First-principles data

| Formula | Symmetry | System | Method | Remark | Formation energy [eV] |
|---|---|---|---|---|---|
| willemite-II silicon nitride | - | neutral nitrogen vacancy, supercell size: 28 atoms, chemical potential limit: N-rich | r²SCAN+rVV10 | doubtful: it includes the strain energy of another functional's geometry | 6.10 |
| CaTaO3 | Pm-3m, cubic | neutral oxygen vacancy, 40-atom supercell, referenced to the pure elements | PBE | doubtful | 4.67 |
| In7Bi | P-6m2 | neutral In vacancy (site 2 of 3), 24-atom cell, In-rich | PBEsol | - | 0.40 |
| low quartz (silica) | - | neutral interstitial lithium, supercell size: 27 atoms, chemical potential limit: O-rich | LAK | doubtful: it includes the strain energy of another functional's geometry | 1.67 |
| Cu2GaAlO4 | P-3m1, trigonal | neutral gallium vacancy, 32-atom supercell, referenced to the pure elements | PBE | doubtful: it includes the strain energy of another functional's geometry | 6.28 |
| NiAs-type SnCu | P63/mmc, hexagonal | neutral tin vacancy, supercell size: 32 atoms, chemical potential limit: Cu-rich | PBEsol | doubtful | 1.83 |
| SnGeSSe | R3m, rhombohedral | neutral interstitial tin, 28-atom supercell, referenced to the pure elements | SevenNet-l3i5 (machine-learned potential) | - | 1.56 |
| TaNb3N4 | P-6m2 | neutral H interstitial, 24-atom cell, from the pure elements | PBE | doubtful: it includes the strain energy of another functional's geometry | 0.99 |
| Mg2GaAl3O8 | Cm, monoclinic | neutral oxygen vacancy (site 2 of 8), 28-atom supercell, referenced to the pure elements | r²SCAN+D3(BJ) | doubtful: it includes the strain energy of another functional's geometry | 7.52 |
| InGa3S4 | P3m1 | neutral S vacancy (site 4 of 4), 32-atom cell, from the pure elements | PBE+D3(BJ) | - | 1.90 |
| ordered Ga0.75Al0.25N | Cm, monoclinic | neutral nitrogen vacancy (site 3 of 4), 32-atom supercell, referenced to the pure elements | PET-OMat-S (machine-learned potential) | - | 3.25 |
| HfWO5 | Pm, monoclinic | neutral oxygen vacancy (site 3 of 5), 28-atom supercell, referenced to the pure elements | PW91 | doubtful: it includes the strain energy of another functional's geometry | 4.24 |
| ordered In0.2Ga0.8Sb | Cm, monoclinic | neutral interstitial hydrogen, 30-atom supercell, referenced to the pure elements | PBEsol | - | 1.19 |
| AlF3 | Pm-3m | neutral Li interstitial, 32-atom cell, F-rich | PBE | doubtful: it includes the strain energy of another functional's geometry | 2.69 |
| NbWS3Se | P3m1, trigonal | neutral interstitial tungsten, 24-atom supercell, referenced to the pure elements | rev-vdW-DF2 | doubtful: a reported test of magnetic order or of stability may not show what is said of it | 0.69 |
| AlB5N6 | Cm | neutral N vacancy (site 1 of 6), 36-atom cell, from the pure elements | r2SCAN | doubtful: it includes the strain energy of another functional's geometry | 7.12 |